BEEF-vdW run on CrRh2Te4 [C2/m], biaxially strained by -2% in the (100) plane finished: total magnetic moment per atom = 0.42 μB per atom